Calculated properties

Compound; Space group; Method; E_form [eV per atom]
wolframite indium tantalate; P2/c, No. 13; r²SCANh; -2.65